Calculations on mobile electrons in BaScS2F (space group P4/mmm) with HSE06 with spin–orbit coupling yield a (S²σ/τ)_max at T = 300 K of 4.4 ×10¹⁰ W/(m K² s), a (S²σ/τ)_max at T = 600 K of 13 ×10¹⁰ W/(m K² s) and a (S²σ/τ)_max at T = 900 K of 24 ×10¹⁰ W/(m K² s).
Calculations on electrons in scheelite LuNbO4 (space group I41/a) with r2SCAN with spin–orbit coupling yield a (S²σ/τ)_max at T = 300 K of 24 ×10¹⁰ W/(m K² s), a (S²σ/τ)_max at T = 600 K of 36 ×10¹⁰ W/(m K² s) and a (S²σ/τ)_max at T = 900 K of 36 ×10¹⁰ W/(m K² s).
With r2SCAN with spin–orbit coupling, we obtain for holes in BaCu2SnS4 (space group C2) (remark: The undoped crystal's own electrons and holes change the coefficient by 10 μV/K or more up to 10¹⁸ per cm³ at 900 K, and the second set's often at heavier doping and lower temperature too. Those values hang on the gap, and on giving electrons and holes the same relaxation time. r2SCAN usually makes a gap too narrow. HSE06 gives these bands a gap of 2.13 eV) a (S²σ/τ)_max at T = 300 K of 15 ×10¹⁰ W/(m K² s), a (S²σ/τ)_max at T = 600 K of 28 ×10¹⁰ W/(m K² s) and a (S²σ/τ)_max at T = 900 K of 35 ×10¹⁰ W/(m K² s).
With r2SCAN with spin–orbit coupling, we obtain for holes in MgGa2Se4 (space group I-4) a (S²σ/τ)_max at T = 300 K of 11 ×10¹⁰ W/(m K² s), a (S²σ/τ)_max at T = 600 K of 29 ×10¹⁰ W/(m K² s) and a (S²σ/τ)_max at T = 900 K of 43 ×10¹⁰ W/(m K² s).
With HSE06 with spin–orbit coupling, we obtain for hole carriers in Ag3CrO4F (space group P-43m) a (S²σ/τ)_max at T = 300 K of 15 ×10¹⁰ W/(m K² s), a (S²σ/τ)_max at T = 600 K of 33 ×10¹⁰ W/(m K² s) and a (S²σ/τ)_max at T = 900 K of 44 ×10¹⁰ W/(m K² s).
With HSE06 with spin–orbit coupling, we obtain for hole carriers in BeSiP2 (space group I-42d) a (S²σ/τ)_max at T = 300 K of 18 ×10¹⁰ W/(m K² s), a (S²σ/τ)_max at T = 600 K of 49 ×10¹⁰ W/(m K² s) and a (S²σ/τ)_max at T = 900 K of 86 ×10¹⁰ W/(m K² s).
Calculations on hole carriers in InP5 (space group Pmc21) with HSE06 with spin–orbit coupling yield a (S²σ/τ)_max at T = 300 K of 13 ×10¹⁰ W/(m K² s), a (S²σ/τ)_max at T = 600 K of 28 ×10¹⁰ W/(m K² s) and a (S²σ/τ)_max at T = 900 K of 41 ×10¹⁰ W/(m K² s).
With r2SCAN with spin–orbit coupling, we obtain for electrons in Hf2Ni2GaBi (space group I-42d) (remark: The undoped crystal's own electrons and holes change the coefficient by 10 μV/K or more up to 10¹⁹ per cm³ at 600 K and up to 10²⁰ at 900 K, and the second set's often at heavier doping and lower temperature too. Those values hang on the gap, and on giving electrons and holes the same relaxation time. HSE06 gives these bands a gap of 0.42 eV) a (S²σ/τ)_max at T = 300 K of 13 ×10¹⁰ W/(m K² s), a (S²σ/τ)_max at T = 600 K of 34 ×10¹⁰ W/(m K² s) and a (S²σ/τ)_max at T = 900 K of 61 ×10¹⁰ W/(m K² s).
Calculations on hole carriers in HfNb(PO4)3 (space group R3c) with r2SCAN with spin–orbit coupling (remark: The holes are so heavy that they may hop rather than move in bands, which the calculation assumes) yield a (S²σ/τ)_max at T = 300 K of 8.4 ×10¹⁰ W/(m K² s), a (S²σ/τ)_max at T = 600 K of 9.7 ×10¹⁰ W/(m K² s) and a (S²σ/τ)_max at T = 900 K of 10 ×10¹⁰ W/(m K² s).
With r2SCAN with spin–orbit coupling, we obtain for electrons in TbOCl (space group P4/nmm) a (S²σ/τ)_max at T = 300 K of 22 ×10¹⁰ W/(m K² s), a (S²σ/τ)_max at T = 600 K of 52 ×10¹⁰ W/(m K² s) and a (S²σ/τ)_max at T = 900 K of 80 ×10¹⁰ W/(m K² s).
Calculations on holes in WO3 (space group Pm-3m) with HSE06 with spin–orbit coupling yield a (S²σ/τ)_max at T = 300 K of 44 ×10¹⁰ W/(m K² s), a (S²σ/τ)_max at T = 600 K of 77 ×10¹⁰ W/(m K² s) and a (S²σ/τ)_max at T = 900 K of 100 ×10¹⁰ W/(m K² s).
With HSE06 with spin–orbit coupling, we obtain for holes in Mg2HgZnS4 (space group I-42m) a (S²σ/τ)_max at T = 300 K of 20 ×10¹⁰ W/(m K² s), a (S²σ/τ)_max at T = 600 K of 53 ×10¹⁰ W/(m K² s) and a (S²σ/τ)_max at T = 900 K of 77 ×10¹⁰ W/(m K² s).